[ωB97X-D3(BJ)] transition state for gas-phase ligand exchange between IrCl(CO)3 and SiH(CH3)3 to give IrH(CO)3 and SiCl(CH3)3, reaction step 2 of 2 on the singlet potential energy surface: separation of the silicon and chlorine atoms between which the reaction forms a bond = 2.37 Å, Mayer bond index of the Si-Cl bond that the reaction creates = 0.67
[ωB97X-D3(BJ)] intermediate minimum on the potential energy surface for the gas-phase oxidative addition IrCl3 + SiH2Cl2 → Ir(SiH2Cl)Cl4, triplet, with both the old and the new bonds, off the path: Si–Cl separation for the bond that undergoes scission in the reaction = 2.07 Å, Si-Cl Mayer bond order (bond broken by the reaction) = 1.05, separation of the iridium and silicon atoms between which the reaction forms a bond = 2.58 Å, Mayer bond index of the Ir-Si bond that the reaction creates = 0.30, separation of the iridium and chlorine atoms between which the reaction forms a bond = 2.56 Å, Mayer bond index of the Ir-Cl bond that the reaction creates = 0.30
[ωB97X-D3(BJ)] transition state of the gas-phase ligand exchange Mo((CH3)3CN)2Cl2 + SiH3N(CH3)2 → Mo((CH3)3CN)2(N(CH3)2)Cl + SiH3Cl, on the S = 0 spin surface: distance between the Si and Cl atoms of the bond being made = 2.06 Å, Mayer bond order of the incipient Si···Cl bond = 1.08
[ωB97X-D3(BJ)] transition state for gas-phase ligand exchange between SiHCl3 and In(CH3)3 to give SiHCl2CH3 and In(CH3)2Cl, on the S = 0 spin surface: Si-Cl distance (breaking bond) = 2.14 Å, Mayer bond order (MBO) of the Si–Cl bond being broken = 0.90, In-C distance (breaking bond) = 2.33 Å, Mayer bond order (MBO) of the In–C bond being broken = 0.51, distance between the Si and C atoms of the bond being made = 2.27 Å, Mayer bond order of the incipient Si···C bond = 0.60